## CdPb5Se3Te3 [P3m1]
HSE results
density: 7.967 g/cm³
mean distance to the nearest neighbour: 3.095 Å
lattice constant a: 4.431 Å
lattice constant c: 21.67 Å
mean distance from the Cd site to its 6 nearest neighbours: 2.999 Å